Compound  System  Theory  Shortest bond from adsorbate Si to surface Ru [Å]
Si2H6 on Ru(0001) with one hcp-hollow O per four surface Ru atoms in a (2×2) arrangement  coverage 0.99 per nm², reacted: split into 2 × SiH2 (on O and Ru) and 2 × H (on Ru), 2 Si-H and 1 Si-Si bonds opened  vdW-DF2  2.41